Computed values

## SO2 adsorbed on bare Rh(111), coverage 1.01 per nm², intact
r²SCAN+rVV10 results
min. d(S–Rh), adsorbate S to surface Rh: 2.22 Å
min. d(O–Rh), adsorbate O to surface Rh: 2.14 Å
largest change in sulfur-oxygen bond length on adsorption: 0.091 Å